Formula	Case	Theory	Remark	Lower limit of log10 of the uptake rate on TiN(100) over that on SiO2 (400 °C)	Upper limit of log10 of the uptake rate on TiN(100) over that on SiO2 (400 °C)
clean TiN(100) versus amorphous SiO2 with a surface OH density of 4.1 per nm²	initial uptake of MoOCl4 after the inhibitor pyridine (100 Pa; a full layer wherever it stays), precursor partial pressure 10 Pa	transition-state theory on rev-vdW-DF2//r2SCAN+rVV10 (no better than guessing on published processes)	this method missed its lab check on sticking probabilities; first steps on ideal surfaces, not a film's selectivity; one patch of a glass that a learned potential made; the limits are for a further step that takes 1 s or no time; the slab has a lower form; this approach missed its lab check on selectivity; uptake on TiN(100) may be too high	-1.5	2.9